Simulation summary

[rev-vdW-DF2] Sn3HfS3Se5 (P3m1), -1% biaxial strain in the (0001) plane: onset of strong absorption (10 per μm) = 1.692 eV, reflectance at 589 nm = 39.91 %, refractive index at 589 nm = 4.093, extinction coefficient at 589 nm = 1.143, refractive index at 193 nm = 1.467, extinction coefficient at 193 nm = 2.486
[HSE06] Au2GaAsSe4 (I-4): onset of strong absorption (10 per μm) = 1.587 eV, reflectance at 589 nm = 34.55 %, refractive index at 589 nm = 3.467, extinction coefficient at 589 nm = 1.111, refractive index at 193 nm = 2.101, extinction coefficient at 193 nm = 1.635
[HSE06] ZrHfSi₂C₄ (P3m1), +4.5% (0001) biaxial strain, out-of-plane dimension fixed: onset of strong absorption (10 per μm) = 1.826 eV, reflectance at 589 nm = 36.86 %, refractive index at 589 nm = 3.570, extinction coefficient at 589 nm = 1.315, refractive index at 193 nm = 2.460, extinction coefficient at 193 nm = 2.459
[TASK] SrO (P63/mmc), -2% biaxial strain in the (11-20) plane: onset of strong absorption (10 per μm) = 6.217 eV, reflectance at 589 nm = 8.147 %, refractive index at 589 nm = 1.799, extinction coefficient at 589 nm = 0.000, refractive index at 193 nm = 2.147, extinction coefficient at 193 nm = 0.175 [lab value: unstrained SrO (Fm-3m): refractive index 1.87 (at 589.3 nm, 293 K)]